Relaxed structures from a DFT study of an O vacancy near the interface of SiO2 on the polar faces of Al0.25Ga0.75N

They can include metastable forms and reference structures, such as a clean host or a free molecule. Learned potentials proposed many of the starting structures, and made any amorphous part.

A reaction's end (Al20Ga59H8N75O73Si33), relaxed in HSE06:
268
Lattice="11.4786 0 0 -0.4415 11.4701 0 0.8757 -0.6175 24.9292" pbc="T T T"
N 2.286 8.848 0.417
N 8.518 7.213 0.5
N 4.62 11.069 0.613
N 9.43 4.182 0.699
N 0.178 6.474 0.741
N 6.261 4.915 0.764
N 3.319 5.778 0.764
N 5.439 7.932 0.753
N 7.797 10.338 0.848
N 1.902 0.444 0.878
N 10.385 1.155 0.937
N 7.238 1.917 0.866
N 1.058 3.423 0.86
N 10.772 9.603 0.86
N 4.16 2.722 0.97
Ga 10.308 7.747 1.249
Ga 4.106 9.299 1.213
Ga 6.799 0.098 1.348
Ga 3.764 0.874 1.335
Ga 8.051 5.435 1.255
Ga 1.929 7.057 1.294
Ga 7.223 8.53 1.318
Al 1.069 10.093 1.302
Ga 9.024 2.417 1.408
Ga 2.816 4.014 1.417
Ga 11.175 4.726 1.352
Al 5.046 6.192 1.431
Al 9.493 10.88 1.444
Al 0.605 1.681 1.469
Ga 5.934 3.192 1.51
N 8.051 5.472 3.248
N 10.287 7.746 3.226
N 4.111 9.244 3.229
N 1.117 10.006 3.211
N 6.785 0.107 3.302
N 3.74 0.878 3.3
N 0.638 1.666 3.329
N 11.184 4.713 3.296
N 5.025 6.231 3.319
N 1.982 7.039 3.278
N 7.175 8.507 3.271
N 9.455 10.818 3.316
N 8.986 2.426 3.352
N 5.927 3.224 3.422
N 2.822 4.022 3.36
Ga 1.963 0.353 3.883
Ga 10.335 1.146 3.931
Ga 4.136 2.682 3.948
Ga 1.047 3.461 3.948
Ga 9.405 4.231 3.927
Al 6.34 4.992 3.936
Al 3.273 5.77 3.921
Ga 0.175 6.505 3.885
Ga 8.525 7.244 3.901
Al 5.436 8.01 3.871
Al 2.396 8.781 3.897
Ga 10.793 9.524 3.868
Ga 7.671 10.294 3.919
Ga 4.585 11.036 3.919
Ga 7.223 1.888 3.971
N 1.948 0.359 5.827
N 6.34 4.988 5.828
N 3.241 5.774 5.823
N 5.426 8.046 5.784
N 2.412 8.759 5.822
N 10.786 9.532 5.816
N 10.329 1.131 5.866
N 7.202 1.854 5.906
N 4.125 2.668 5.889
N 1.006 3.462 5.879
N 9.452 4.231 5.875
N 0.194 6.47 5.858
N 8.534 7.264 5.854
N 7.634 10.327 5.877
N 4.608 11.026 5.886
Al 1.936 7 6.426
Ga 9.441 10.799 6.448
Al 6.775 0.103 6.483
Ga 3.71 0.859 6.476
Ga 0.626 1.641 6.471
Ga 8.992 2.414 6.456
Ga 5.908 3.202 6.488
Ga 2.79 3.976 6.457
Al 11.194 4.713 6.453
Ga 8.093 5.481 6.519
Ga 5.022 6.265 6.498
Ga 10.313 7.762 6.461
Ga 7.185 8.525 6.496
Al 4.153 9.272 6.452
Ga 1.065 10.052 6.458
N 11.191 4.68 8.337
N 1.937 6.976 8.33
N 6.768 0.12 8.38
N 3.68 0.898 8.431
N 0.658 1.591 8.415
N 8.985 2.396 8.375
N 5.874 3.239 8.443
N 2.817 3.931 8.391
N 10.285 7.784 8.408
N 4.187 9.245 8.365
N 1.074 10.11 8.423
N 9.446 10.78 8.385
N 8.044 5.456 8.47
N 5.07 6.259 8.494
N 7.143 8.494 8.462
Al 4.124 2.688 8.935
Ga 0.123 6.474 8.937
Ga 2.391 8.777 8.909
Al 1.965 0.385 9.045
Ga 10.318 1.114 8.968
Ga 7.215 1.92 9.018
Ga 1.039 3.403 9.032
Ga 9.424 4.176 9.013
Ga 3.286 5.696 9.022
Ga 7.665 10.295 8.997
Ga 4.568 11.054 9.021
Al 6.327 4.963 9.129
Ga 8.522 7.252 9.102
Al 5.431 8.02 9.146
Ga 10.785 9.55 9.072
N 4.09 2.735 10.771
N 2.365 8.7 10.846
N 10.304 1.125 10.871
N 9.438 4.112 10.923
N 0.161 6.495 10.863
N 7.698 10.299 10.915
N 1.998 0.399 10.999
N 7.257 1.92 10.969
N 0.995 3.317 10.978
N 3.207 5.732 11.005
N 8.541 7.248 11.043
N 4.535 11.029 11.007
N 6.317 4.938 11.091
N 5.348 8.084 11.139
N 10.832 9.587 11.072
Al 1.882 6.965 11.157
Ga 6.796 0.117 11.513
Ga 3.811 1.009 11.502
Al 9.026 2.376 11.542
Ga 11.201 4.68 11.517
Ga 9.437 10.839 11.529
Al 0.551 1.547 11.552
Ga 5.822 3.086 11.562
Ga 2.752 3.901 11.636
Al 3.948 9.342 11.649
Ga 1.18 10.06 11.553
Ga 8.163 5.411 11.652
Ga 10.338 7.746 11.735
Ga 7.223 8.547 11.674
Ga 4.974 6.221 11.787
O 5.053 1.953 13.014
O 2.698 9.726 13.11
O 11.707 0.953 13.166
O 9.308 2.134 13.233
H 2.806 3.794 13.159
O 6.927 -0.074 13.284
O 11.362 5.135 13.259
H 10.544 7.854 13.255
O 8.673 5.232 13.372
O 7.523 8.918 13.444
O 4.956 6.034 13.614
O 9.074 11.041 13.713
Si 10.288 1.079 13.938
Si 7.493 10.409 14.026
Si 10.059 5.221 14.184
Si 5.177 2.222 14.628
O 3.224 7.656 14.631
Si 2.991 9.243 14.681
O 6.354 3.36 14.768
Si 4.106 6.327 14.947
O 4.39 9.974 14.949
O 3.698 2.667 15.114
O 10.142 3.99 15.225
O 2.981 5.184 15.23
O 10.055 6.533 15.169
O 10.607 1.442 15.477
O 6.919 10.469 15.55
O 5.561 0.964 15.555
O 1.128 3.207 15.683
Si 2.666 3.702 15.796
O 1.858 9.519 15.805
O 7.715 5.553 15.882
Si 5.369 10.873 15.864
Si 11.041 2.931 16.007
Si 7.096 4.034 16.052
O 5.01 6.547 16.317
Si 8.91 6.632 16.284
O 8.606 8.228 16.535
O 10.89 9.622 16.643
O 8.112 2.98 16.732
O 5.895 4.229 17.127
Si 0.94 9.356 17.148
O 2.969 3.723 17.362
Si 9.446 9.357 17.355
O 4.92 10.513 17.367
O 10.59 3.022 17.573
Si 5.564 5.726 17.63
O 8.582 10.703 17.642
O 9.425 6.129 17.734
O 1.041 7.891 17.889
Si 9.035 2.934 18.073
O 1.418 10.493 18.222
O 6.883 6.244 18.467
Si 3.096 4.547 18.716
O 4.355 5.587 18.699
O 9.865 8.885 18.849
O 8.831 1.555 18.866
O 1.788 5.474 18.929
Si 8.392 5.745 18.922
Si 4.929 10.941 18.924
Si 8.453 0 18.974
O 4.484 0.823 19.097
O 8.539 4.131 19.063
O 6.888 -0.142 19.226
Si 1.351 7.004 19.236
Si 1.683 -0.434 19.753
O 3.378 3.376 19.782
O 4.432 9.663 19.821
O 2.619 7.717 19.938
O 2.134 1.099 20.002
Si 3.608 1.798 20.067
Si 9.952 9.817 20.181
O 11.183 10.85 20.165
O 8.898 6.47 20.266
O 11.567 6.849 20.26
O 8.665 10.765 20.278
H 5.088 6.225 20.48
Si 3.233 8.998 20.703
O 2.1 10.141 20.783
Si 10.172 7.099 21.046
O 5.572 6.04 21.29
O 10.051 8.692 21.313
O 4.42 1.882 21.454
H 5.393 5.113 21.475
O 5.735 -0.291 22.172
O 3.523 8.469 22.225
Si 5.288 1.181 22.608
O 10.074 6.457 22.559
O 6.495 1.994 23.318
O 5.319 4.213 23.289
O 11.58 4.323 23.343
O 2.941 5.352 23.282
O 5.891 8.502 23.282
O 10.273 1.97 23.373
O 8.833 4.126 23.41
O 1.282 7.522 23.364
O 1.56 0.942 23.542
O 7.419 6.219 23.468
O 8.677 8.339 23.553
Si 2.58 8.436 23.557
O 2.096 9.981 23.617
Ga 5.976 10.268 23.558
O 10.31 10.38 23.616
O 7.702 10.844 23.567
Ga 7.043 3.78 23.73
Ga 1.205 5.715 23.71
Si 8.95 6.761 23.692
O 4.136 0.798 23.758
Si 10.273 3.507 23.811
Ga 11.294 0.609 23.889
Si 4.407 5.378 23.9
Si 6.048 7.062 23.894
Si 8.854 9.855 24.006
Si 2.757 0.036 24.058
H 8.06 1.284 24.772
H 1.932 2.753 24.768
H 11.594 9.048 24.767
H 5.111 2.143 24.887

A reaction's end (Al20Ga59H8N75O73Si33), relaxed in HSE06:
268
Lattice="11.4786 0 0 -0.4415 11.4701 0 0.8757 -0.6175 24.9292" pbc="T T T"
N 2.269 8.851 0.408
N 8.484 7.209 0.484
N 4.609 11.074 0.6
N 9.4 4.18 0.698
N 6.233 4.909 0.745
N 3.31 5.763 0.691
N 0.155 6.465 0.719
N 1.874 0.431 0.887
N 7.217 1.916 0.88
N 1.036 3.419 0.865
N 10.752 9.593 0.864
N 7.783 10.34 0.855
N 10.365 1.156 0.951
N 4.135 2.71 0.971
N 5.434 7.94 0.951
Ga 10.276 7.74 1.246
Ga 4.141 9.264 1.183
Ga 3.744 0.855 1.34
Ga 8.022 5.441 1.258
Ga 1.906 7.068 1.281
Ga 7.165 8.529 1.334
Al 1.051 10.081 1.316
Ga 6.785 0.091 1.367
Ga 9.002 2.414 1.425
Ga 2.794 3.993 1.431
Ga 11.148 4.72 1.356
Al 5.05 6.236 1.402
Al 0.584 1.675 1.483
Ga 5.912 3.192 1.516
Al 9.475 10.875 1.46
N 8.029 5.469 3.246
N 10.276 7.735 3.221
N 4.076 9.268 3.248
N 1.094 9.999 3.219
N 6.769 0.103 3.314
N 3.721 0.878 3.302
N 0.624 1.663 3.339
N 11.165 4.71 3.296
N 4.994 6.19 3.317
N 1.973 7.03 3.255
N 7.194 8.515 3.305
N 9.442 10.818 3.328
N 8.969 2.425 3.364
N 5.911 3.218 3.423
N 2.801 4.02 3.357
Al 5.418 8.004 3.794
Ga 1.948 0.345 3.89
Ga 10.319 1.143 3.941
Ga 9.384 4.231 3.933
Al 6.315 4.987 3.94
Al 3.263 5.763 3.927
Ga 0.164 6.501 3.883
Ga 8.512 7.242 3.91
Al 2.385 8.78 3.898
Ga 10.773 9.517 3.873
Ga 7.658 10.29 3.937
Ga 4.565 11.03 3.93
Ga 7.205 1.883 3.979
Ga 4.121 2.677 3.952
Ga 1.027 3.457 3.954
N 1.935 0.353 5.833
N 6.328 4.981 5.833
N 3.222 5.767 5.827
N 5.411 8.037 5.756
N 2.393 8.748 5.825
N 10.769 9.525 5.82
N 10.316 1.127 5.874
N 7.187 1.852 5.914
N 4.109 2.665 5.891
N 0.993 3.458 5.883
N 9.439 4.227 5.879
N 0.183 6.465 5.856
N 8.524 7.253 5.863
N 7.62 10.328 5.892
N 4.595 11.026 5.897
Al 1.922 6.994 6.433
Al 4.144 9.261 6.437
Al 6.76 0.1 6.492
Ga 3.698 0.854 6.482
Ga 0.613 1.637 6.474
Ga 8.977 2.411 6.461
Ga 5.893 3.2 6.496
Ga 2.778 3.972 6.464
Al 11.18 4.709 6.457
Ga 8.078 5.475 6.526
Ga 5.011 6.269 6.489
Ga 10.299 7.754 6.464
Ga 7.162 8.516 6.483
Ga 1.051 10.043 6.458
Ga 9.425 10.795 6.454
N 11.18 4.675 8.341
N 1.926 6.968 8.337
N 6.756 0.117 8.388
N 3.669 0.894 8.438
N 0.645 1.588 8.417
N 8.974 2.393 8.38
N 2.808 3.926 8.399
N 10.273 7.776 8.411
N 4.178 9.237 8.359
N 1.061 10.103 8.425
N 9.434 10.777 8.389
N 5.862 3.234 8.451
N 8.033 5.449 8.478
N 5.059 6.254 8.494
N 7.13 8.487 8.459
Al 4.114 2.683 8.945
Ga 0.112 6.47 8.941
Ga 2.383 8.771 8.907
Al 1.951 0.38 9.038
Ga 10.305 1.11 8.971
Ga 7.205 1.916 9.025
Ga 1.03 3.399 9.036
Ga 9.413 4.172 9.02
Ga 3.28 5.692 9.029
Ga 7.651 10.287 8.997
Ga 4.558 11.044 9.02
Al 6.316 4.959 9.137
Ga 8.507 7.246 9.103
Al 5.42 8.013 9.146
Ga 10.768 9.543 9.066
N 4.084 2.726 10.784
N 2.355 8.698 10.847
N 10.297 1.12 10.874
N 9.432 4.108 10.931
N 0.152 6.491 10.865
N 7.687 10.293 10.916
N 1.985 0.391 10.992
N 7.254 1.915 10.975
N 0.99 3.313 10.981
N 3.203 5.729 11.017
N 8.531 7.242 11.047
N 4.527 11.021 11.011
N 6.312 4.933 11.103
N 5.34 8.079 11.142
N 10.813 9.579 11.065
Al 1.874 6.96 11.159
Ga 6.787 0.114 11.519
Ga 3.798 0.994 11.48
Al 0.544 1.544 11.55
Al 9.02 2.372 11.549
Ga 11.196 4.676 11.519
Ga 1.156 10.051 11.516
Ga 9.424 10.835 11.528
Ga 5.821 3.081 11.578
Ga 2.745 3.896 11.648
Ga 8.159 5.407 11.666
Ga 10.326 7.739 11.736
Ga 7.214 8.543 11.678
Al 3.941 9.332 11.665
Ga 4.972 6.22 11.802
O 5.093 1.979 13.034
O 2.752 9.678 13.128
O 11.712 0.95 13.164
O 9.313 2.134 13.241
H 2.801 3.783 13.171
O 6.927 -0.085 13.289
O 11.38 5.134 13.259
H 10.539 7.854 13.254
O 8.693 5.238 13.384
O 7.529 8.913 13.447
O 4.983 6.056 13.634
O 9.079 11.04 13.712
Si 10.297 1.077 13.939
Si 7.5 10.404 14.029
Si 10.082 5.22 14.19
Si 5.22 2.239 14.646
O 3.279 7.663 14.729
Si 3.027 9.244 14.711
O 6.392 3.38 14.8
Si 4.153 6.323 14.986
O 4.402 10.009 14.994
O 3.739 2.667 15.138
O 10.179 3.99 15.232
O 3.018 5.183 15.235
O 10.086 6.532 15.178
O 10.632 1.441 15.476
O 5.618 0.988 15.576
O 6.944 10.469 15.559
O 1.17 3.201 15.69
Si 2.705 3.705 15.81
O 1.863 9.53 15.805
O 7.761 5.54 15.923
Si 5.403 10.896 15.89
Si 11.082 2.926 16.005
Si 7.144 4.021 16.09
Si 8.95 6.629 16.301
O 5.061 6.502 16.364
O 8.626 8.22 16.547
O 10.902 9.627 16.667
O 8.167 2.962 16.753
O 5.961 4.201 17.187
Si 0.959 9.369 17.154
O 3.014 3.747 17.375
Si 9.457 9.352 17.371
O 4.966 10.553 17.402
O 10.65 3.012 17.576
Si 5.616 5.697 17.687
O 8.584 10.691 17.668
O 9.485 6.141 17.751
O 1.073 7.917 17.916
Si 9.101 2.917 18.086
O 1.441 10.51 18.221
O 6.941 6.209 18.528
Si 3.134 4.565 18.734
O 4.426 5.556 18.771
O 8.909 1.544 18.892
O 1.839 5.511 18.924
Si 8.467 5.731 18.938
O 9.868 8.867 18.864
Si 8.48 0.002 19.002
Si 4.957 10.983 18.956
O 4.492 0.851 19.139
O 8.622 4.12 19.079
O 6.911 -0.077 19.262
Si 1.395 7.028 19.258
Si 1.692 -0.428 19.751
O 3.351 3.388 19.804
O 4.468 9.701 19.85
O 2.108 1.114 19.986
O 2.645 7.744 19.988
Si 3.575 1.815 20.078
Si 9.968 9.802 20.191
O 11.195 10.836 20.16
O 8.948 6.445 20.301
O 11.611 6.841 20.281
O 8.675 10.742 20.301
Si 3.27 9.033 20.726
O 2.13 10.175 20.789
H 5.611 5.974 20.912
Si 10.224 7.091 21.072
O 5.676 6.839 21.316
O 10.092 8.683 21.324
O 4.328 1.9 21.5
O 5.782 -0.225 22.163
O 3.562 8.559 22.277
Si 5.222 1.194 22.619
O 10.12 6.473 22.597
Si 6.109 7.093 22.831
O 5.46 4.528 23.124
O 2.828 5.038 23.239
O 6.032 8.582 23.242
O 11.531 4.278 23.317
O 7.439 6.27 23.284
O 1.375 7.431 23.298
O 10.208 1.946 23.391
O 6.338 2.091 23.372
O 8.803 4.123 23.389
O 8.706 8.37 23.53
O 8.164 -0.576 23.582
O 1.535 0.954 23.557
Si 2.569 8.449 23.576
O 1.982 9.958 23.632
Ga 5.99 10.343 23.576
O 10.315 10.383 23.63
Ga 7.036 3.802 23.747
Ga 1.149 5.658 23.696
H 4.753 6.706 23.691
Si 8.954 6.8 23.69
O 4.104 0.724 23.76
Si 10.228 3.487 23.815
Ga 11.269 0.616 23.906
Si 4.249 5.196 23.877
Si 8.852 9.876 24.025
Si 2.703 0.01 24.071
H 8.067 1.271 24.786
H 1.907 2.743 24.773
H 11.564 9.069 24.775
H 5.121 2.115 24.89
